Computed values

## Ge5SiAsP5 [Cm], nanosheet, 1 monolayer
LDA results
remark: doubtful
electron affinity: 4.13 eV

## Al2PAs [R3m], (11-20) surface, 7.9 Å film
vdW-DF-cx results
ionization energy: 5.45 eV

## AgCl (10-10) surface [P63mc], 3.6 Å thick
PBEsol results
ionization energy: 5.58 eV
experiment: AgCl (Fm-3m): ionisation energy = 6 eV (photoemission threshold)

## Li4Ag2ZnGe [R3m], Ga substituting for Ge, 1 in 4
PBEsol results
remark: doubtful
substitution energy: 0.09 eV

## θ-Al2O3, neutral point defect V_O (site 2 of 3), supercell size: 30 atoms, chemical potential limit: O-rich
SevenNet-0 (machine-learned potential) results
formation energy: 7.11 eV

## TaAs (110) surface [I41md], 4.9 Å thick
HSE06 results
calculated band gap: 0.00 eV

## Na3PN2O6 (010) surface [Imm2], 15.7 Å thick
PBEsol results
electron affinity: 2.95 eV

## ordered SnSi1.5Ge1.5C [P1]
PBE results
lattice constant a: 3.753 Å
lattice constant b: 5.409 Å
lattice constant c: 9.999 Å

## TiO2(B) [C2/m], (110) surface, 7.1 Å film
PBEsol results
surface energy: 0.65 J/m²
experiment: TiO2 (rutile, P42/mnm): mean surface energy = 2.2 J/m² (anhydrous surface)

## NbTi3CN3 (010) surface [Cm], 7.5 Å thick
WC results
work function: 3.12 eV

## ZrHf2S6 [R-3], nanosheet, 1 monolayer
optB86b-vdW results
electron affinity: 5.34 eV

## Ga3AlO6 [Cm], Zn substituting for Ga (site 2 of 3), 16.7% Zn
PBEsol results
net spin moment of the cell: 1 μB
largest spin moment on one atom: 0.134 μB